First-principles data

Formula & Space group & System & Method & Result \\
\hline
LaY2AlO6 & No. 31 & substitutional Sc impurity at the La site, 1 out of 4 & HSE06 & calculated widest DOS gap near the Fermi level EF 5.040 eV; calculated energy gap between occupied and unoccupied states 5.040 eV \\
hexagonal BaTiO3 & P63/mmc & H substituting for O (site 1 of 2), 1 in 18 & r²SCAN & total magnetization of the cell 0.920 μB; highest spin magnetic moment among all atomic sites 0.193 μB \\